Compound & Space group & System & Method & Remark & Result & lab value \\
\hline
HfSiO4 & I41/amd & - & MACE-MPA-0 (machine-learned potential) & - & E_f -3.37 eV per atom & formation enthalpy = -2050.6 kJ/mol (hafnon (zircon structure), 298 K, drop solution calorimetry) \\
Cd6SSe2Te3 & Pmm2 & - & HSE06 & - & computed max. energy gap near EF 1.307 eV; computed energy gap between occupied and unoccupied states 1.307 eV & - \\
FeAs (iron monoarsenide) & - & slab model of the (001) surface, thickness ~9 Å, Bi replacing the outermost As atoms & HISS & - & density of electronic states g(E) within roughly 0.2 eV on either side of the Fermi level 0.159 states/eV per atom; spin polarization near the Fermi level 52.18 %; highest spin moment of any atom 2.980 Bohr magnetons & - \\
IrV9 & C2/m & (110) slab, t_film = 7.9 Å & HSEsol+SOC & - & computed Eg 0.00 eV & - \\
Tl2ZrCl4Br2 & C2/m & - & HSE06 & - & computed Eg 4.16 eV & - \\
zircon scandium orthovanadate & - & platinum atom occupying a scandium lattice site, substituted fraction x = 1/6 & r2SCAN+D3(BJ)-ATM & doubtful: it includes the strain energy of another functional's geometry & energy of substitution 11.12 eV & - \\
LiNi2P2 & I4/mmm & Mg substituting for Li, 1 in 5 & HSE06 & - & density of electronic states g(E) within roughly 0.4 eV on either side of the Fermi level 0.359 states/eV per atom & - \\
Sn2Ni3Sb & Cmcm & - & HISS & - & density of electronic states g(E) within roughly 0.4 eV on either side of the Fermi level 0.331 states/eV per atom & - \\
Zr3GeO8 & Fmm2 & sulfur atom occupying an oxygen lattice site (3-fold site), substituted fraction x = 1/16 & HSE06 & - & computed max. energy gap near EF 3.946 eV; computed energy gap between occupied and unoccupied states 3.946 eV & - \\
MoP & I41md & (110) surface, 6.8 Å film & r2SCAN & - & mean distance to the closest neighbouring atom 2.362 Å; film thickness measured between the outermost atomic centers 5.723 Å; shortest nearest-neighbor distance 2.289 Å & - \\
PbZn2CdSSe3 & Pmm2 & - & PET-OMAD-S (machine-learned potential) & - & highest Γ-point phonon frequency of the simulation cell 273.9 1/cm & - \\
YB6 & Pm-3m & Re substituting for Y, 1 in 8 & vdW-DF3-opt2 & doubtful: it includes the strain energy of another functional's geometry & energy of substitution 6.33 eV & - \\
VMoTe4 & Cm & two-dimensional crystal, thickness 1 layer & mBEEF & doubtful & workfunction 5.10 eV & - \\
MnP-type rhodium monoarsenide & - & (100) slab, t_film = 14.1 Å & r2SCAN & - & density of electronic states g(E) within roughly 0.2 eV on either side of the Fermi level 0.540 states/eV per atom & - \\
PbLaO2Cl & P21/m & (001) slab, t_film = 15.8 Å & mTASK & - & electron affinity χ 0.46 eV & - \\
ZnZr2Si & Amm2 & (010) slab, t_film = 3.8 Å & rev-vdW-DF2 & - & workfunction 3.95 eV & - \\
Ni2Sr2S5O & Amm2 & - & r2SCAN & - & crystallographic density Dx 4.170 g/cm3; mean distance to the closest neighbouring atom 2.298 Å; lattice constant a 5.704 Å; unit cell dimension b 5.772 Å; c lattice constant 11.34 Å; mean bond length at the O site for 2-fold coordination 1.883 Å & - \\
FeNi7 & P4/mmm & neutral Ni vacancy (site 3 of 3), 32-atom cell & PBEsol & - & density of electronic states g(E) within roughly 0.4 eV on either side of the Fermi level 1.190 states/eV per atom; spin polarization near the Fermi level -54.97 %; net magnetic moment of the simulation cell (spin only) 27.48 Bohr magnetons; highest spin moment of any atom 2.840 Bohr magnetons & - \\
Ti2FeKO6 & C2/c & nitrogen atom occupying an oxygen lattice site (site 3 of 3), substituted fraction x = 1/24 & r2SCAN+rVV10 & not the ground state & net magnetic moment of the simulation cell (spin only) 19 Bohr magnetons; highest spin moment of any atom 3.798 Bohr magnetons & - \\
InMgLiO3 & Imm2 & - & SevenNet-0+D3(BJ) (machine-learned potential) & - & E_f -2.18 eV per atom & - \\
Ag2BiSbF8 & I4/mmm & - & WC & - & computed Eg 1.55 eV & - \\
CaSrGe & P4/nmm & (100) slab, t_film = 12.2 Å & HISS & - & ionisation energy 3.01 eV & - \\
Pb3Th5 & P63/mcm & magnesium atom occupying a lead lattice site, substituted fraction x = 1/12 & r2SCAN & - & density of electronic states g(E) within roughly 0.4 eV on either side of the Fermi level 0.876 states/eV per atom & - \\
SnNi8La3 & Cm & neutral vacancy on the nickel sublattice (site 4 of 4), 36-atom host supercell, chemical potentials taken from the elemental phases & HSE06 & doubtful: it includes the strain energy of another functional's geometry & defect formation enthalpy ΔHf 0.96 eV & - \\
Al2WTi4C3 & R3m & neutral aluminum-on-tungsten antisite, supercell of 40 atoms & v2-sregTM & - & density of electronic states g(E) within roughly 0.4 eV on either side of the Fermi level 0.355 states/eV per atom & - \\
Ag2K2GeS4 & Fddd & - & r2SCANh & - & computed max. energy gap near EF 2.813 eV; computed energy gap between occupied and unoccupied states 2.813 eV & - \\
Mo2S3Te & C2/m & neutral vacancy on the molybdenum sublattice (next to 4 S and 2 Te), 24-atom host supercell, chemical potentials taken from the elemental phases & rVV10 & - & defect formation enthalpy ΔHf 4.17 eV & - \\
Ag2Pt3 & I4/mmm & - & HSE06 & doubtful: it includes the strain energy of another functional's geometry & E_f -0.02 eV per atom & - \\
ZnBeS2 & Pmn21 & (010) slab, t_film = 21.7 Å & HSE06 & - & computed Eg 3.90 eV & - \\
TiHf2Se4Te2 & C2/m & antimony atom occupying a hafnium lattice site, substituted fraction x = 1/6 & r2SCAN+D3(BJ) & - & energy of substitution 3.75 eV & - \\
GaIn8Pt3 & Pm-3m & neutral indium-on-platinum antisite, supercell of 24 atoms & PBEsol & - & density of electronic states g(E) within roughly 0.4 eV on either side of the Fermi level 0.311 states/eV per atom & - \\
Cu3Sr5 & Fmmm & neutral vacancy on the strontium sublattice (4-fold site), supercell of 32 atoms & r2SCAN+SOC & - & density of electronic states g(E) within roughly 0.4 eV on either side of the Fermi level 0.674 states/eV per atom & - \\